First-principles data

- TiTaCrMn intermetallic (F-43m): r²SCAN net spin moment 0.42 μB/atom